Computed values

Sn4TiS4Se6 in P3m1, P = 2 GPa / HSE06+D3(BJ) / calculated band gap: 0.7 eV
barium nickelate in P6_3mc, (0001) plane strained biaxially by +2%, remaining dimensions unchanged / PBEsol / calculated band gap: 1.2 eV
SrSnP2O8 in C2/m / DSH / calculated band gap: 8.1 eV; vs measured: SrSnP2O8 (phase not stated): optical gap = 3.76 eV (UV absorption edge, UV-Vis absorption)
BeZn3S4 in P-43m / DD-RSH-CAM / calculated band gap: 4.7 eV
Mg4HgSTe4 in R3m / PBEsol / calculated band gap: 0.7 eV
Lu2CrO6 in I-42m / PBEsol / calculated band gap: 2.1 eV
Ba2AuP in Fm-3m / HSE06 / calculated band gap: 1.0 eV
zinc-blende GaAs in F-43m, -1% biaxial strain in the (110) plane / r²SCAN / calculated band gap: 1.0 eV; vs measured: unstrained GaAs (sphalerite, F-43m): band gap = 1.42 eV (298 K)
Y3PBi2 in P-3m1 / HSE06 / calculated band gap: 0.0 eV
Sc2PO in R-3m / HSE06 / calculated band gap: 0.0 eV
Sn3GeO8 in Immm / PBEsol / calculated band gap: 0.9 eV
Mg2CuSi2 in P4/mbm / r²SCAN / calculated band gap: 0.0 eV